| compound | case | method | remark | result |
|---|---|---|---|---|
| Ir substituting for one Ni atom 4.0 Å beneath the (111) surface of ferromagnetic Ni | - | rev-vdW-DF2 | this method missed its lab check on pure metals | E$_{sub}$ (Ir from Ir(s), Ni to FM Ni(s)) 0.15 eV |
| perovskite BaZrO$_{3}$ with 1 Y and 1 Nb both substituting for Zr per 8 formula units | lowest arrangement found, stress-free, space group P4/m, pseudocubic axes a ≤ b ≤ c | PBEsol on r2SCAN+rVV10 geometries | not checked against measurements | site-averaged aa component of the Nb Born effective charge tensor 7.38 e; average Born dynamical charge of Nb along b 7.38 e; average dynamical effective charge of niobium in the c direction 6.84 e; site-averaged aa component of the Y Born effective charge tensor 4.62 e; average Born dynamical charge of Y along b 4.62 e; average dynamical effective charge of yttrium in the c direction 4.73 e |
| freestanding (001)-oriented film of TiO$_{2}$ in the α-PbO$_{2}$ structure (Pbcn, 6 cation layers thick) | indexed on a 4.5 × 5.5 × 4.9 Å cell, 2×1 cell, with 5 H2O taken up on each face per 50 Å² cell | r2SCAN+rVV10 | not checked against measurements | average cation Bader charge in cation layer 1 from the surface (averaged over both surfaces) 2.35 e; average cation Bader charge in cation layer 2 from the surface (averaged over both surfaces) 2.35 e; average cation Bader charge in cation layer 3 from the surface (averaged over both surfaces) 2.35 e |
| cubic diamond (C) | $\mathrm{Se_{C}}$, net spin 1 μB at charge -1 and 0 μB at charge -2, in a metastable form at charge -1 | DD-r2SCAN | - | trap level E$_{t}$ − E$_{v}$ (-1/-2) 5.11 eV; trap depth E$_{c}$ − E$_{t}$ (-1/-2) 0.48 eV |